compound	symmetry	case	functional	result
MnCu2In	#225	Ti replacing Mn (TiMn), sublattice concentration 1/8	r2SCAN+rVV10	density of states within about 0.4 eV of the Fermi energy 0.376 states/eV per atom; DOS spin polarization near E_F -1.85 %; maximum spin magnetic moment on a single atom 4.075 μ_B
Sr3Al2SnO9	#164	neutral native O interstitial (O_i), relative to the pure elements, supercell of 45 atoms	MACE-MPA-0 (machine-learned potential)	formation enthalpy 1.6 eV
CeAl2Ge2(11-20)	#164	6.4 Å thick layer	optB86b-vdW+SOC	density of states within about 0.2 eV of the Fermi energy 1.794 states/eV per atom; maximum spin magnetic moment on a single atom 0.885 μ_B; largest single-atom μ_orb (magnitude) 0.721 μ_B
Hf7ZrSi2C4	#8	-	PET-MAD-S 1.6 (machine-learned potential)	ΔH_f -0.9 eV atom⁻¹